CaAs2S3O (Cm) was studied in PBEsol, where its mean bond length between the As site and its 6 nearest neighbours equals 2.616 angstrom.
Within PBEsol, CaPdAs2O6 (R3) (remark: doubtful: the cell may not be fully relaxed) is found to have a mean bond length between the As site and its 6 nearest neighbours of 2.441 angstrom.
Within r²SCAN, LiAsF6 (C2/m) is found to have a mean bond length between the As site and its 6 nearest neighbours of 1.737 angstrom.
Within r²SCAN, La6As2Se3S (C2) is found to have a mean bond length between the As site and its 6 nearest neighbours of 3.032 angstrom.
Within PBEsol, Ge2BiAsSe5 (Cm) is found to have a mean bond length between the As site and its 6 nearest neighbours of 2.762 angstrom.